- Ga4CuNiSc2 (Amm2): DFT (r2SCAN) (remark: metallic, and in good metals electrons carry most of the heat) B/G 1.58, longitudinal sound velocity 5.67 km s⁻¹, sound velocity v_T (shear mode) 3.32 km s⁻¹, Debye velocity 3.68 km s⁻¹, Debye temperature (Θ_D) 440 K, κ_ph,min 1.1 W/m·K
- ScMgZn6 (Amm2): DFT (r2SCAN) Drude plasma energy ħΩ_p 5.36 eV, rms band velocity at the Fermi level 6.77 ×10⁵ m/s, λ × ρ_0 12.7 ×10⁻¹⁶ Ω m², minimum plasma energy ħω_p 4.96 eV, largest principal plasma frequency 5.78 eV, ρλ along the most favorable axis 11.2 ×10⁻¹⁶ Ω m²
- FeB-type TiSi (Pnma): DFT (r2SCAN) (remark: metallic, and in good metals electrons carry most of the heat) κ_el at 300 K from the Wiedemann–Franz relation 35 W/m·K, B/G 1.46, longitudinal sound velocity 8.33 km s⁻¹, sound velocity v_T (shear mode) 4.98 km s⁻¹, Debye velocity 5.51 km s⁻¹, Debye temperature (Θ_D) 669 K, κ_ph,min 1.7 W/m·K
- Ru3SrBa4O12 (P6_3mc): DFT (r2SCAN) mean net atomic charge of Ba from Bader analysis 1.61 e, mean net atomic charge of Sr from Bader analysis 1.58 e, mean net atomic charge of Ru from Bader analysis 1.97 e, mean net atomic charge of O from Bader analysis -1.16 e